First-principles data

According to HSE06, neutral O at an interstitial site in hexagonal C1 Sb3 Zr5 in P6_3/mcm, no. 193 (36-atom supercell, referenced to the pure elements) (remark: doubtful: it includes the strain energy of another functional's geometry) has a defect formation enthalpy ΔH_f of -2.2 eV. At the HSE06 level, a neutral Hf-on-Ta antisite in HfTa2Nb2C5 in C2/m (30-atom cell, from the pure elements) (remark: doubtful: it includes the strain energy of another functional's geometry) shows a defect formation enthalpy ΔH_f of -0.7 eV. At the vdW-DF-C09 level, neutral Cu at an interstitial site in monoclinic F6 Sr1 Zn2 in C2/m, no. 12 (36-atom supercell, referenced to the pure elements) shows a defect formation enthalpy ΔH_f of 3.2 eV. At the LDA level, neutral P on the Al site (next to 4 P) in orthorhombic Al5 Ga1 P3 Sb3 in Pmm2, no. 25 (24-atom supercell, referenced to the pure elements) (remark: doubtful: it includes the strain energy of another functional's geometry) shows a defect formation enthalpy ΔH_f of 2.7 eV. According to rVV10, neutral Li at an interstitial site in monoclinic Mo4 S5 Se1 Te2 in Pm, no. 6 (24-atom supercell, referenced to the pure elements) has a defect formation enthalpy ΔH_f of -0.8 eV. According to r2SCAN, a neutral Zn-on-Cr antisite in CrIr2Zn in P4/mmm (32-atom cell, from the pure elements) has a defect formation enthalpy ΔH_f of 0.7 eV. At the LDA level, neutral O at an interstitial site in rhombohedral Cu1 K4 Rb1 Sb2 in R-3m, no. 166 (32-atom supercell, referenced to the pure elements) (remark: doubtful: it includes the strain energy of another functional's geometry) shows a defect formation enthalpy ΔH_f of -2.6 eV. According to PBEsol, a neutral N-site vacancy (site 2 of 4) in orthorhombic N7 Sc4 Y3 in Immm, no. 71 (28-atom supercell, referenced to the pure elements) has a defect formation enthalpy ΔH_f of 3.3 eV. According to HSE06, a neutral In-on-As antisite (site 1 of 4) in InGa6As7 in I-4m2 (28-atom cell, from the pure elements) (remark: doubtful: it includes the strain energy of another functional's geometry) has a defect formation enthalpy ΔH_f of 2.9 eV. According to r2SCAN, neutral H at an interstitial site in monoclinic Au8 In1 in C2/m, no. 12 (supercell of 27 atoms, under indium-rich conditions) has a defect formation enthalpy ΔH_f of 0.9 eV. At the PBEsol level, a neutral P-site vacancy in tetragonal Ba1 P2 Rh1 Ru1 in I-4m2, no. 119 (25-atom supercell, referenced to the pure elements) shows a defect formation enthalpy ΔH_f of 3.6 eV. According to r²SCAN+D4, neutral Te on the Bi site (8-fold site) in monoclinic Bi1 O4 Te1 in Cc, no. 9 (24-atom supercell, referenced to the pure elements) (remark: doubtful: it includes the strain energy of another functional's geometry) has a defect formation enthalpy ΔH_f of 3.0 eV. According to r2SCAN, neutral Mo on the Al site (next to 10 Mo and 2 Nb) in tetragonal Al4 Mo9 Nb3 in P-4m2, no. 115 (32-atom supercell, referenced to the pure elements) has a defect formation enthalpy ΔH_f of 1.4 eV. At the HSE06 level, a neutral Hg-on-As antisite in HgSnAs2 in I-42d (32-atom cell, from the pure elements) (remark: doubtful: it includes the strain energy of another functional's geometry) shows a defect formation enthalpy ΔH_f of 1.2 eV. At the r2SCAN level, a neutral Al vacancy in CoAl2 in P4/mmm (24-atom cell, Al-rich) shows a defect formation enthalpy ΔH_f of 2.3 eV. According to r²SCAN+SOC, a neutral Sc-site vacancy (7-fold site) in rhombohedral Ir1 Ni2 Sc4 in R-3m, no. 166 (28-atom supercell, referenced to the pure elements) has a defect formation enthalpy ΔH_f of 3.2 eV. At the WC level, a neutral S-on-Pt antisite in PtSTe in P21/m (24-atom cell, from the pure elements) shows a defect formation enthalpy ΔH_f of 1.2 eV. At the r²SCAN+SOC level, a neutral Pt self-interstitial in orthorhombic Ge4 La3 Pt4 in Immm, no. 71 (33-atom supercell, referenced to the pure elements) (remark: doubtful: it includes the strain energy of another functional's geometry) shows a defect formation enthalpy ΔH_f of 0.0 eV. At the PBEsol level, a neutral Sc-site vacancy in tetragonal Fe1 Rh3 Sc4 in I4/mmm, no. 139 (32-atom supercell, referenced to the pure elements) shows a defect formation enthalpy ΔH_f of 4.3 eV. At the PBEsol level, a neutral Cu interstitial in Sr6N2OF3 in C2/m (36-atom cell, from the pure elements) shows a defect formation enthalpy ΔH_f of 2.9 eV. According to PET-OMat-S (machine-learned potential), a neutral Sn-site vacancy (site 1 of 3) in tetragonal Ir1 La2 Ni3 Sn4 in P-4m2, no. 115 (30-atom supercell, referenced to the pure elements) has a defect formation enthalpy ΔH_f of 2.2 eV. At the PBEsol+D3 level, a neutral K self-interstitial in trigonal Cs1 F6 K1 Se1 in P312, no. 149 (27-atom supercell, referenced to the pure elements) shows a defect formation enthalpy ΔH_f of -1.4 eV. According to r2SCAN, a neutral Sc-on-Co antisite in Sc4RuCo in I422 (24-atom cell, from the pure elements) has a defect formation enthalpy ΔH_f of 1.6 eV. According to SevenNet-0 (machine-learned potential), a neutral O-site vacancy (site 1 of 3) in monoclinic K2 O5 S2 in P2_1/m, no. 11 (36-atom supercell, referenced to the pure elements) has a defect formation enthalpy ΔH_f of 2.6 eV.